InCoIrSc(110) (space group F-43m) (4.4 Å thick film) was studied in DFT (r2SCAN), where its calculated bandgap equals 0.00 eV.

Within DFT (PBEsol), AgLaOSe(101) (space group P4/nmm) (11.2 Å thick film) is found to have a conduction band minimum below the vacuum level of 1.98 eV.